| crystal | space group | case | theory | remark | residual resistivity ρ_↑ of the spin channel parallel to the initial magnetic moments [μΩ·cm] | residual resistivity ρ_↓ of the spin channel antiparallel to the initial magnetic moments [μΩ·cm] |
|---|---|---|---|---|---|---|
| Ni3Al | Pm-3m | randomly distributed Ni_Al substitutional defects, 23% Al-site defects, equivalent to 5.8 in every 100 lattice sites, spins initialized ferromagnetically, lattice vibrations neglected, direction-averaged | PBEsol + Kubo-Greenwood | the extrapolation to zero broadening is over 20% unsure; spin-orbit coupling, which is left out, would probably raise it; functionals differ widely on it; any ferromagnetism of this host is weak, and may not be real | 74 | 85 |